[r2SCAN meta-GGA] Y3Ru3Ge2Si (space group P-62m): atomic volume = 18.0 Å^3/atom
[r2SCAN meta-GGA] C3Cr4Ga3Mo2 (space group C2/c): atomic volume = 12.0 Å^3/atom